First-principles data

cristobalite-type boron phosphate in No. 82 by r²SCAN => calculated smallest direct gap 8.473 eV
rock-salt cesium chloride in No. 225 by HSE06@PBE => calculated smallest direct gap 6.371 eV [expt.: CsCl (Pm-3m): band gap 8.3 eV]